DFT results

F–I pair (neutral atoms, isolated), lowest electronic state found, relative to the separate atoms
functional: scalar-relativistic MP2
remark: not checked against measurements
interaction energy at a separation of 0.2 Å: 8667.4 eV
interaction energy at a separation of 0.25 Å: 5338.2 eV
interaction energy at a separation of 0.3 Å: 3526.6 eV
interaction energy at a separation of 0.35 Å: 2458.6 eV
interaction energy at a separation of 0.4 Å: 1761.9 eV
interaction energy at a separation of 0.45 Å: 1276.0 eV

Zn–Pd pair (neutral atoms, isolated), lowest electronic state found, relative to the separate atoms
functional: scalar-relativistic CCSD(T)
remark: not checked against measurements
interaction energy at a separation of 2 Å: -0.406 eV
interaction energy at a separation of 2.2 Å: -1.073 eV